Calculated properties

a-InGaZnO₄ (cooling rate 3 K/ps), O atom (bonded to 3 In and 1 Ga; 3.96 Å from the defect) at interstitial H (charge -1; as H on metal; nearest metals Zn at 1.6 Å, Zn at 1.9 Å, In at 2.5 Å, Zn at 2.7 Å and In at 2.8 Å) | r2SCAN (remark: such values missed their lab check; a learned potential made the glass; usually not the lowest form at this charge; includes a lasting rearrangement of the glass) | quadrupole coupling C_Q of ¹⁷O: 2.42 MHz | field-gradient asymmetry η: 0.54